Calculations on MgPd4Sn3 in I4/mmm with DFT (r2SCAN) yield a field gradient Vzz (Mg) of 0.23 ×10²¹ V/m², a field gradient's asymmetry (Mg) of 0.00, a quadrupole coupling size (Mg) of 1.11 MHz, a highest NQR line (Mg) of 0.334 MHz, a field gradient Vzz (Pd) of 0.82 ×10²¹ V/m² and a field gradient's asymmetry (Pd) of 0.95.

Calculations on cubic ZrInBa₂O₆ in No. 225 with DFT (r2SCAN) yield a magnetisation of 0.077 T and a spin polarisation at Fermi level of -99 %.

With DFT (r2SCAN), we obtain for cubic CoV₆As in No. 200 a shear modulus of 96.5 GPa, a Young's modulus of 250 GPa, a Poisson ratio of 0.30, a density of 7.14 g/cm³, a hydrostatic bulk modulus of 204 GPa and a universal anisotropy index of 0.09.

With DFT (r2SCAN), we obtain for Sc5TiN6 in C2/m a unscreened plasma energy of free electrons of 3.97 eV, a least unscreened plasma energy over polarisations of 3.82 eV, a lowest plasmon of 1.40 eV, a width of clear window above plasmon of 0.78 eV, a sunlight absorbed by an opaque piece of 61 % and a daylight through a 10 nm film of 70 %.

With DFT (r2SCAN), we obtain for orthorhombic ZnPtCa in No. 63 a reflectance (450 nm) of 50 %, a reflectance (550 nm) of 57 %, a reflectance (633 nm) of 65 % and a reflectance (650 nm) of 66 %.

Calculations on tetragonal Pd₂SrBa₂ in No. 127 with DFT (r2SCAN) yield a volume of 33.2 Å³ per atom.

Calculations on monoclinic Ca₂P₂O₇ in No. 12 with DFT (r2SCAN) yield a bulk over shear modulus of 2.12, a longitudinal sound speed of 7.41 km/s, a transverse sound speed of 3.99 km/s, a mean sound speed of 4.45 km/s, a Debye temperature of 563 K and a minimum lattice thermal conductivity of 1.5 W/(m K).

Calculations on tetragonal Mn₂VTa in No. 123 with DFT (r2SCAN) yield a bulk modulus of 253 GPa.

Calculations on monoclinic AlLaGe₂O₇ in No. 14 with r²SCAN shifted to the HSE06 gap yield a refractive index at 589 nm (at 58° from c) of 1.81, a refractive index at 589 nm (at 31° from a) of 1.81 and a refractive index at 589 nm (along b) of 1.85.

Calculations on monoclinic CaO₂Br in No. 12 with hybrid DFT (HSE06) yield a calculated least direct gap of 1.97 eV and a calculated band gap with spin-orbit coupling of 1.91 eV.

With r²SCAN+rVV10 shifted to the HSE06 gap, we obtain for monoclinic SnLiRbCl₄ in No. 11 an onset of direct absorption at 1 per μm of 4.48 eV, a calculated onset above band gap of 0.06 eV, an onset of direct absorption at 10 per μm of 4.64 eV, a direct absorption at 589 nm of 0.00 per μm and an efficiency of an ideal solar cell 0.5 μm thick by direct absorption of 0.0 %.

Calculations on tetragonal InAuZr₂ in No. 123 with DFT (r2SCAN) (remark: elastically unstable) yield an elastic constant (C11) of 145 GPa, an elastic constant (C12) of 95.2 GPa, an elastic constant (C13) of 102 GPa, an elastic constant (C33) of 178 GPa, an elastic constant (C44) of 68.5 GPa and an elastic constant (C66) of -1.8 GPa.

Calculations on hexagonal Mo₃VSe₈ in No. 187 with r²SCAN+rVV10 yield a log moment slope with log volume of 0.60 and a hydrostatic bulk modulus of 34.7 GPa.

With DFT (r2SCAN), we obtain for tetragonal IrCoTi₄ in No. 123 a bulk modulus of 164 GPa.

With hybrid DFT (HSE06), we obtain for Cs4PrAc3O8 in R-3m (remark: 4f levels left out) a calculated band gap of 3.69 eV.

Calculations on orthorhombic AlZn₂Sr in No. 63 with DFT (r2SCAN) yield a quadrupole coupling size (Zn) of 11.5 MHz, a highest NQR line (Zn) of 3.06 MHz, a field gradient Vzz (Al) of -0.68 ×10²¹ V/m², a field gradient's asymmetry (Al) of 0.70, a quadrupole coupling size (Al) of 2.42 MHz and a highest NQR line (Al) of 0.674 MHz.